| formula | symmetry | case | method | remark | result |
|---|---|---|---|---|---|
| amorphous phase of InGaZnO4 (3 K/ps quench) | - | In atom (bonded to 7 O; to 6 O without the defect; 3.64 Å from the defect) at an O vacancy holding one H (charge +1; as H on metal; the missing O was bonded to 2 Ga and 1 Zn; nearest metals Ga at 1.7 Å, Zn at 1.8 Å, Ga at 2.1 Å, Zn at 3.6 Å and In at 3.6 Å) | LAK on r2SCAN geometries | such values missed their lab check, which had only other elements; a learned potential made the glass; includes a lasting rearrangement of the glass | quadrupole coupling C_Q of ¹¹⁵In -78 MHz |
| amorphous SiO2 with a surface OH density of 4.1 nm⁻² | - | surface Si atom (bonded to 3 O, and to O of the adsorbate; 1.3 Å below the adsorbate-free surface's top heavy atom) beside reacted acetone (inserted into a surface Si-O bond), coverage 0.69 × 10¹⁴ cm⁻² | r2SCAN+rVV10 | one small patch, and a learned potential made the glass; the surface is metastable, as it has a lower form; other products may be lower | shortest bond length Si-O 1.60 Å; longest bond length Si-O 1.64 Å; bond length Si-O (to the adsorbate) 1.63 Å |
| Ru | P63/mmc | interstitial Br, most stable site, Br next to 4 Ru | r2SCAN | - | shortest Br-Ru distance 2.14 Å; distance of Br from the nearest ideal Ru site 1.47 Å |
| amorphous HfO2 with 6.7 F/nm² | - | reaction Hf(CH3)2* + 2 F* → Hf vacancy + HfF2(CH3)2(g) at a top Hf atom (originally bonded to 5 F and 1 O), 1.19 nm² surface cell | ωB97M-V//r2SCAN+rVV10 | not checked against measurements; a state may be metastable; one patch of a glass that a learned potential made; the surface is metastable, as it has a lower form | desorption energy of the etch product 4.09 eV |